HSE predicts that interstitial Au in 4H-SiC in P63mc (4H polytype, charge +2, spin 1/2, about Cs symmetry, nucleus: C with 3 Si at 1.82 to 1.83 Å and 1 Au at 2.04 Å, 3.63 Å from the atom with the most spin) has an isotropic ¹³C hyperfine coupling constant of 3.70 MHz, a b(¹³C) (where A∥ = a + 2b) of 9.13 MHz, a net spin within the atom's Voronoi cell of 0.090 electrons, a s contribution to the site's PAW-sphere spin magnetisation of 0.002 electrons and a net p-electron spin within the atom's projector augmented-wave sphere of 0.048 electrons. PBEsol on HSE06 geometries gives the Ge-N pair (Ge_C–N_C) in C in Fd-3m, no. 227 (charge 0, spin 1/2, about Cs symmetry, nucleus: C with 3 C at 1.49 Å, with the most spin) an isotropic ¹³C hyperfine coupling constant of 131 MHz, a b(¹³C) (where A∥ = a + 2b) of 59.2 MHz and a net spin within the atom's Voronoi cell of 0.495 electrons.